## tetragonal Hg1 Na2 O2 [#139], nitrogen atom occupying an oxygen lattice site (NO)
HSE06 results
transition level above valence band (+2/+1): 0.65 eV
transition level below conduction band (+2/+1): 2.30 eV
transition level above valence band (+1/0): 1.00 eV
transition level below conduction band (+1/0): 1.96 eV
transition level above valence band (0/-1): 2.52 eV
transition level below conduction band (0/-1): 0.44 eV

## monoclinic La1 Mg1 O6 Sr1 Ta1(010) slab [#7], terminated by 2 O, with SrMgTaO beneath
r²SCAN results
surface energy: 1.4 J/m2

## hexagonal Er1 Ge1 Li1(112̄1) slab [#189], terminated by a half-occupied layer of Li, with Ge beneath and, on the other side, terminated by a half-occupied layer of Li, with 2 Ge beneath
r²SCAN results
mean surface energy: 1.21 J/m²
mean tensile surface stress averaged over directions: 0.1 N/m

## orthorhombic Ba2 Bi1 In1 Se5 [#36], vacant selenium site (VSe), site 4a at 0 0.5 0.91, in the growth that favours it most
r²SCAN+rVV10 with HSE06 band edges results
remark: further charges may be stable
formation energy with Fermi level at valence band top (charge +2): -0.36 eV
formation energy with Fermi level at valence band top (charge +1): 0.73 eV
formation energy with Fermi level at valence band top (charge 0): 1.31 eV

## monoclinic Ge1 O5 Sn3(101) slab [#4], Sn-terminated, with Sn and 2 O beneath, from the bulk band edges
HSE06 results
ionization energy: 5.3 eV

## orthorhombic lanthanum orthotantalate [#36], oxygen self-interstitial (Oᵢ), in the growth that favours it most
r²SCAN with HSE06 band edges results
remark: further charges may be stable; The perfect crystal gains by a distortion that a defect or a carrier set off in the larger supercell, so it is probably unstable at 0 K, and these numbers are for the undistorted form
formation energy with Fermi level in mid gap: 1.51 eV

## Al4SiC4 [P63mc], (21-30) surface, ending in Al3C2 over Al2Si2C4, from the bulk band edges
HSE06 results
ionization energy: 5.0 eV

## h-BN [P63/mmc], N on B's site, in the growth that favours it most
r²SCAN+rVV10 with HSE06 band edges results
remark: further charges may be stable
formation energy with Fermi level in mid gap: 6.06 eV

## monoclinic As2 Be1 [#15], vacant beryllium site (VBe), site 8f at 0.08 0.19 0.08, in the growth that favours it most
r²SCAN with HSE06 band edges results
remark: further charges may be stable
formation energy with Fermi level in mid gap: 1.76 eV

## BaZrN2 [P4/nmm], interstitial H
DD-RSH-CAM results
transition level above valence band (+1/-1): 2.21 eV
transition level below conduction band (+1/-1): 0.17 eV

## Chevrel phase CaMo₆S₈
r²SCAN results
formation energy: -1.0 eV/atom

## orthorhombic N2 Ti4 Zn1 [#63]
r²SCAN results
volume: 12 Å³/atom